Simulation summary

When LiHB2O4 (No. 4) is calculated with r²SCAN, the computed band gap is 7.75 eV.